First-principles data

Boltzmann equation in the hybrid HSE06 gives half-Heusler BiLaPd (temperature: 300) an average lattice thermal conductivity at 300 K from the Boltzmann transport equation (HSE06) of 3.52 W/mK, a lattice thermal conductivity along the least conductive direction at 300 K (BTE, HSE06) of 3.52 W/mK, a max/min LTC anisotropy at 300 K (DFT-HSE06 + BTE) of 1.00, a mean relative phonon linewidth at 300 K (HSE06) of 1.0 % and a ratio of coherences' conductivity κ_C to total lattice thermal conductivity at 300 K (Boltzmann equation, HSE06) of 1.19 %.

HSE gives AuS (I41/a) a calculated E_gap of 0.89 eV.

Boltzmann equation in r²SCAN predicts that Be2S3Zn (Fdd2) has a relative coherence contribution to the lattice thermal conductivity at 300 K (BTE, r2SCAN) of 1.50 %, a mean relative phonon linewidth at 300 K (BTE, r2SCAN) of 0.58 % and an avg. lattice thermal conductivity (LTC) at 300 K with the r2SCAN meta-GGA of 19.8 W/mK.

r²SCAN gives C4CaLa (P4/mmm) an average volume per atom of 16.6 Å^3/atom.

r²SCAN+rVV10 predicts that the (001) surface of LaInSe2 (Amm2) (remark: may be polar) has a specific surface energy of 0.70 J/m².

r²SCAN gives AlHV3 (P42/mnm) an average volume per atom of 11.4 Å^3/atom.

r²SCAN gives B2Be2O5 (C2) a formation energy from the elements of -2.70 eV/atom.

Boltzmann equation in r²SCAN+rVV10 gives Cu9Sc5Se12 (P2) a relative coherence contribution to the lattice thermal conductivity at 300 K (BTE, r2SCAN) of 51.91 %, a mean relative phonon linewidth at 300 K (BTE, r2SCAN) of 7.24 % and an isotropic average of the lattice thermal conductivity tensor at 300 K (Boltzmann transport, r2SCAN meta-GGA) of 0.74 W/mK.